Computed values

When SnInFe₃S₂ (R3̄m) is calculated with r2SCAN, the formation energy is -0.24 eV/atom.
When VNp₂Tl₃Se₆ (C2/m) is calculated with r2SCAN+rVV10, the field gradient Vzz (V) is 1.90 ×10²¹ V/m², the field gradient's asymmetry (V) is 0.72, the quadrupole coupling size (V) is 2.39 MHz and the highest NQR line (V) is 0.484 MHz.
When Mg₃N₂ (P6₃/mmc) is calculated with r2SCAN, the bulk modulus is 117 GPa.
When WAg₂S₄ (I4̄2m) is calculated with r2SCAN+rVV10, the electron density of states mass is 2.9 m_e, the effective density of conduction states at 300 K is 1.2e+20 per cm³, the distance to the next conduction band is 0.00 eV, the hole mass is 1.2 m_e, the hole density of states mass is 3.3 m_e and the effective density of valence states at 300 K is 1.5e+20 per cm³.
When PdHgF₄ (P2₁/c) is calculated with r2SCAN, the volume is 13.9 Å³/atom.
We ran r2SCAN+rVV10 on AlOF (Pmmn) and found that its mean Bader basin volume (Al) is 3.1 Å³, its mean Bader basin volume (O) is 12.4 Å³ and its mean Bader basin volume (F) is 13.6 Å³.
We ran r2SCAN+rVV10 on ScYLa₂O (P4/mmm) and found that its quadrupole coupling size (O) is 1.45 MHz and its highest NQR line (O) is 0.434 MHz.
We ran r2SCAN on Ga₂SiO₄F₂ (Pnma) and found that its bulk over shear modulus is 1.67, its longitudinal sound speed is 7.47 km/s, its transverse sound speed is 4.31 km/s, its mean sound speed is 4.78 km/s, its Debye temperature is 654 K and its minimum lattice thermal conductivity is 1.9 W/(m K).